Simulation summary

Si, defect pair of a H interstitial defect and a C substitutional, charge 0, C3v symmetry, local vibrational mode: the 3rd highest of 4, 2-fold degenerate
functional: HSE06 at r2SCAN's lattice
harmonic wavenumber (64-site cell, one k-point): 654 cm-1